HSE06 on r2SCAN+rVV10 geometries gives monoclinic (P21/c) Hf0.5Zr0.5O2 with Ba on 3.12% of the cation sites and compensating vacancies on 1.56% of the O sites (clamped to the polar phase's (001) plane at +3% biaxial strain, in its own lowest orientation, one quasi-random Zr16Hf15BaO63 cell) (remark: not checked against measurements) a calculated bandgap energy (counting any defect levels) of 5.3 eV.
B2GP-PLYP-D3(BJ)//ωB97X-D3(BJ) gives the gas-phase dissociative ionization e⁻ + SiCl2(SMe) → SiCl2 + SMe⁺ + 2 e⁻ (remark: not checked against measurements) an E_th (thermochemical, 0 K) of 11.09 eV.
ωB97M(2)//PBE0-D3(BJ) gives the gas-phase reaction SiMe2Cl2 → SiMeCl2 + Me a bond dissociation energy at 298 K (as an enthalpy) of 398.4 kJ mol⁻¹.
r2SCAN ΔSCF predicts that an O atom (neighbours Ga at 1.92 Å (which has 5 O), Zn at 1.98 Å (5 O), Zn at 1.98 Å (4 O), Ga at 2.14 Å (4 O); 2.7 Å from the defect) at an O vacancy (charge 0; the missing O was bonded to 1 In, 1 Ga and 2 Zn; nearest metals Ga at 1.7 Å, In at 1.9 Å, Zn at 2.0 Å, Zn at 2.6 Å and Ga at 2.8 Å) in amorphous In-Ga-Zn oxide (In:Ga:Zn = 2:1:3) (remark: not checked against measurements; a learned potential made the glass; it may ionize in a larger cell) has a ΔBE(O 1s) relative to the O mean in the defect-free film of -0.15 eV.
r2SCAN-D4//ωB97X-D3(BJ) predicts that the gas-phase dissociative ionization e⁻ + BH2(NMe2) → BH2 + NMe2⁺ + 2 e⁻ (remark: not checked against measurements; a ground state's spin is unsure; the ion is taken intact, though it has a lower isomer) has an E_th (thermochemical, 0 K) of 13.93 eV.
r2SCAN+rVV10 predicts that an isolated Zn atom on unsupported graphene with a tetravacancy centred on one C site, its three neighbours also missing (remark: not checked against measurements; a lower path may be missing) has a through-sheet diffusion barrier from where the atom lands of 0.74 eV.
harmonic transition-state theory on r2SCAN+rVV10//rev-vdW-DF2 gives the reaction CoCl* → Co* + Cl* on Si-terminated CoSi2(111) precovered with 16.1 Si per nm² (in-plane cell area 1.12 nm²) (remark: the same calculation in rev-vdW-DF2 missed its lab check on clean surfaces' barriers) a log10(k_1/s⁻¹), forward step, T = 200 °C of 8.8, a log10(k_1/s⁻¹), forward step, T = 300 °C of 9.5, a log10(k_1/s⁻¹), forward step, T = 400 °C of 9.9 and a log10 of the reverse rate coefficient in s⁻¹ per surface site at 300 °C, for unit coverages of the reacting species of 9.6.
r2SCAN+rVV10 gives SiI4 adsorbed on clean Si(100)-(2×2), primitive cell, buckled dimers (coverage 0.85 per nm², reacted: split into SiI2 (on Si) and 2 × I (on Si), 2 I-Si bonds opened) (remark: this method missed its lab check; other products may be lower) an adsorption energy of the reacted state relative to the gas-phase molecule (negative if exothermic) of -3.89 eV.
RPBE//r2SCAN+rVV10 gives the removal of one surface atom as WO2(g) on initially clean W(110) after adsorption of 21.2 O atoms per nm² (surface area of 0.85 nm² per cell) (remark: not checked against measurements; a rebuilt layer, which a real surface needn't reach; an upper bound; this coverage is unstable against its neighbours, or a lower structure was missed) a lowest-energy removal cost among the sites examined, any ligands taken off the surface of 4.31 eV.
ωB97M-V/SMD//B3LYP-D4 predicts that Ti–O bond scission in TiF3-OTi(OH)3, a molecular model of TiO2, via acidic hydrolysis with H3O⁺ in water (extra explicit H2O: 3, etchant: 1 mol/L, reaction type: hydrolysis) (remark: this method missed its lab check; probably too high, as the hydronium must stay beside the bond; includes the metal's uptake of water; the metal may hold too few waters; forms with a further bridge, which can be much lower, were left out) has a ΔE_elec of the reactant complex vs. separated reactants of -109.6 kJ mol⁻¹, a ZPE-uncorrected electronic energy of the Ti–O scission saddle point relative to the separated-reactant limit of -31.8 kJ mol⁻¹ and a ΔE_elec of the product complex vs. separated reactants of -42.7 kJ mol⁻¹.
r2SCAN with HSE06 band edges predicts that a K_i center in monoclinic gallium(III) oxide (Δμ_i = 0 for all elements, relative to the elemental phases) (remark: a lower state may be missing; not checked against measurements) has a formation energy ΔE_f with the Fermi level at the center of the bandgap of 2.98 eV and a favoured charge state with the Fermi energy at the middle of the band gap of 1 e.
PBEsol predicts that titanium (Ti) (space group P63/mmc) (under uniaxial tension along [2-1-10], all other stress components relaxed) (remark: in r2SCAN the structure is unstable, or nearly so, even before it's strained; sensitive to the electronic smearing) has a true axial stress σ_t under 7.5% tensile strain of 3.48 GPa, a true axial stress σ_t under 10% tensile strain of 3.39 GPa and a true axial stress σ_t under 12.5% tensile strain of 3.19 GPa.
HISS gives an O dangling bond (backed by two Hf) with F in place of the O near the interface of amorphous HfO2 on monolayer WSe2 (d_int = 1.1 Å (in a-HfO2, from interface #1)) (remark: one site in one model; shallow levels aren't counted) a lowest-energy charge state throughout the monolayer WSe2 gap of 0.00 e.
r2SCAN+rVV10//rev-vdW-DF2 predicts that cyclo[CH(O)CHCHCHCH](ads) + O(ads) → cyclo[CCHCH(O)CHCH](ads) + OH(ads) on Ir(211) (remark: the same calculation in rev-vdW-DF2 missed its lab check; a much lower path may exist) has a barrier height from the separately adsorbed reactants of 2.16 eV.
HISS predicts that interstitial H near the a-SiO2/a-InGaZnO4 interface in structure model 2 (0.8 Å deep in the amorphous InGaZnO4 measured from interface #2, number of bonds: 1 to O for charge +1 e, 1 to Ga and 1 to In for charge -1 e) (remark: one site in one model; one charge is only metastable; the glass itself may hold the carrier; its depth differs with its charge; the same calculation in HSE06 missed its lab check) has a +1/-1 CTL referenced to the VBM of amorphous InGaZnO4 of 4.06 eV.
DLPNO-CCSD(T)/CBS//B3LYP-D4 plus ωB97M-V/SMD solvation gives HF2⁻ attack on a SiH2(OH)-GeH3 cluster representing SiGe with Si–Ge bond rupture in aqueous medium (3 extra explicit H2O, [etchant] = 1 M, associative pathway) (remark: this method missed its lab check; ωB97M-V's barriers for Ge and SiGe are far above those from measured etch rates) a Gibbs energy of activation at 25 °C taken as the largest increase from the reactants or any preceding minimum of 59.6 kJ mol⁻¹ and a log10 of the reaction rate per bond in 1/s from the Eyring equation at 25 °C with 1 M etchant of 2.3.
PBEsol (partly with r2SCAN force constants) + T-matrix and Boltzmann transport predicts that a Li_C center in 4H-silicon carbide (4H polytype, C k site, charge state -1, off-site Li resembling an interstitial-vacancy pair, free-carrier scattering neglected, defect concentration 1×10²⁰ cm⁻³, directionally averaged) (remark: the same calculation in r2SCAN missed its lab check on dopants that give free carriers; the defect's scattering is probably a little low; from a small supercell, whose images affect the defect strongly) has a lattice thermal conductivity κ_L at 200 K of 309 W m⁻¹ K⁻¹, a lattice thermal conductivity κ_L at 400 K of 132 W m⁻¹ K⁻¹ and a lattice thermal conductivity κ_L at 600 K of 90.0 W m⁻¹ K⁻¹.
LDA gives wurtzite GaN with 12.5% Be and 12.5% Sn on the cation sublattice (unstressed single-domain crystal, disorder represented by a single Ga36Be6Sn6N48 quasirandom cell) (remark: the same calculation in r2SCAN+rVV10 missed its lab check) a piezoelectric strain constant d33 of 3.5 pm/V, a piezoelectric strain constant d31 of -1.8 pm/V, a piezoelectric strain constant d15 of -3.5 pm/V and an effective thin-film piezoelectric constant d33,f, clamped in plane, along c of 2.54 pm/V.
B2GP-PLYP-D3(BJ)//ωB97X-D3(BJ) predicts that the gas-phase dissociation tBuCOOH → (CH3)3CCO2 + H (parent molecule: pivalic acid) (remark: not checked against measurements) has a bond dissociation energy (BDE) at 0 K of 4.52 eV.
r2SCAN+rVV10//rev-vdW-DF2 predicts that Mo(110) with adsorbed cyclo-CH2CH2CH2CH2CH2 (remark: the same calculation in rev-vdW-DF2 missed its lab check) has an E_ads (negative if bound) of -0.66 eV and a ΔE_f [CH4(g)/H2(g) reference] of 3.26 eV.
r2SCAN predicts that an O atom (bonded to 2 In, 1 Ga and 1 Zn; 3.30 Å from the defect) at an O vacancy (charge +2; the missing O was bonded to 2 Ga and 1 Zn; nearest metals Ga at 2.3 Å, Zn at 2.4 Å, Ga at 2.4 Å, Ga at 3.1 Å and In at 3.5 Å) in InGaZnO4 (amorphous) (remark: not checked against measurements; a learned potential made the glass; without the cell's charged background, about 0.2 eV higher per unit of positive charge; with the core hole its sign may differ) has an initial-state O 1s core-level binding energy shift relative to the O average in the defect-free film of 0.22 eV and an initial-state O 1s core-level shift (CLS) from the same atom's binding energy in the pristine structure of 0.20 eV.
DD-PBE0 on HSE06 geometries predicts that a nearest-neighbor N_O–N_O pair in monoclinic hafnia (net charge +1, electron spin 1/2, host O sites with 3 bonds to Hf averaging 2.08 Å and 3 averaging 2.08 Å, symmetry close to C1) has a net unpaired spin on all hafnium atoms combined of 0.08 electrons, a net unpaired spin on all nitrogen atoms combined of 0.84 electrons and a net unpaired spin on all oxygen atoms combined of 0.08 electrons.
LDA gives AlN (wurtzite), Hf content 6.25% of cation sites, compensating cation vacancies 2.08% of cation sites ((0001) thin film under +2% biaxial strain, one quasirandom Al44Hf3N48 supercell, monodomain state) (remark: the same calculation in r2SCAN+rVV10 missed its lab check) a piezoelectric charge constant d33,f of a clamped film, perpendicular to the film plane of 10.06 pm/V.
ωB97X-D3(BJ) gives gaseous MoCp2(NH2)⁻ (singlet, anion of: amidobis(cyclopentadienyl)molybdenum) a shortest central atom–ligand distance d(Mo–C) of 2.215 Å, a maximum Mo–C distance (central atom to ligand) of 2.339 Å, a r(Mo-N) of 2.157 Å, a centroid–Mo–centroid angle of the Cp rings of 147 deg, a θ_min(Cp–Mo–N) of 105 deg and a greatest angle between the Mo–Cp and Mo–N vectors of 108 deg.
r2SCAN+rVV10 + harmonic transition-state theory on rescaled r2SCAN geometries and vibrations predicts that I migration by the interstitial mechanism in TiN (space group Fm-3m) (at rest I takes a site of N and pushes that atom out, under 1 bar each of HI and H2, as if the solution stayed dilute and no compound formed) (remark: not checked against measurements; the small cell strains the interstitial, raising its energy; the small cell strains the saddle, raising its energy; a lower path may have been missed) has a log10 permeability in atoms/(m·s) at 100 °C of -238.6, a log10 permeability in atoms/(m·s) at 400 °C of -124.7 and a log10 permeability in atoms/(m·s) at 800 °C of -71.8.
PW6B95-D3(BJ)//ωB97X-D3(BJ) gives the gas-phase protolysis Ni(CH2CHCH2)Cp + HCOOH → Ni(HCOO)Cp + CH3CHCH2 (remark: the same calculation in ωB97M-V missed its lab check on transition metals' reaction enthalpies) a molar reaction enthalpy Δ_rH at T = 298 K of -54.0 kJ mol⁻¹.
DD-PBE0 predicts that a molecule of O2 occupying an interstice in an amorphous oxide of In and Zn in the atomic ratio 1:1 (site next to a void, relaxing at q = 0 to triplet O2 with no O–metal bonds, Fermi level at the CBM, referenced to gas-phase O2) (remark: a learned potential made the glass; not checked against measurements, and a related check on crystals missed; without dispersion; one site in one model) has a defect formation energy E^f[X^q] for q = 0 of 0.98 eV, a defect formation energy E^f[X^q] for q = -1 of 0.73 eV and a defect formation energy E^f[X^q] for q = -2 of 0.26 eV.
r2SCAN+rVV10 gives the reaction Ga (adatom) + Al (top layer) → Ga (top layer) + Al (adatom) (an adatom's exchange into the top layer) on clean AlAs(110) (1.36 nm² cell) an E_ZPE(TS) − E_ZPE(initial state) of -0.01 eV and a zero-point vibrational contribution to the energy of reaction of 0.00 eV.
r2SCAN molecular dynamics predicts that the Al PKA in aluminum oxide (Al2O3) (corundum structure, PKA coordinated by 6 O, 190-atom supercell, T = 0 K, recoil direction about 3° from [11-20] and 29° from the direction to a bonded neighbor, impact parameter 0.2 Å with the Al atom 4.8 Å ahead) has a maximum PKA displacement at a recoil energy of 39.1 eV of 2.36 Å and a maximum PKA displacement at a recoil energy of 42.8 eV of 3.03 Å.
RPBE//rev-vdW-DF2 predicts that the surface reaction SiCl2F* → SiCl2* + F* on the Si-terminated IrSi(011) surface (axes b < a < c) (remark: not checked against measurements) has an energy change of the surface reaction, each species adsorbed on its own of -0.56 eV.
PBEsol on r2SCAN geometries gives interstitial Ag in a-Si:H with 10 at.% H (Fermi level in the centre of the gap) (remark: not checked against measurements; a learned potential made the glass; no lower charge was tried) an energetically favored charge state of -1 e.
r2SCAN ΔSCF gives a H_i center in alpha-quartz silica (space group P3221) (charge -1, atom: O with 2 Si at 1.58 to 1.75 Å, 3.3 Å from the defect) (remark: such values missed their lab check) an O 1s core-level shift (CLS) referenced to the ideal bulk crystal of -2.47 eV, an O 1s initial-state CLS vs. defect-free bulk of -2.27 eV and a final-state term of the O 1s CLS (referenced to the defect-free bulk) of -0.20 eV.